Calculated properties

Task: estimate the HSE06 on r2SCAN geometries result for an O atom (bonded to 2 In, 1 Ga and 1 Zn at 1.82 to 2.27 Å) in InGaZnO4 in a low-density amorphous state at 5.24 g/cm³ (defect-free, quenched sample 7) (remark: such values missed their lab check; a learned potential made the glass).
Answer: C_Q (e²qQ/h) of ¹⁷O -4.20 MHz

Task: estimate the r2SCAN meta-GGA result for an In atom (bonded to 7 O at 2.20 to 2.55 Å) in a-In–Ga–Zn–O with cation ratio In:Ga:Zn = 3:1:1 (defect-free, quenched sample 2) (remark: such values missed their lab check, which had only other elements; a learned potential made the glass).
Answer: C_Q(¹¹⁵In) 160 MHz and asymmetry parameter of the nuclear quadrupole interaction 0.83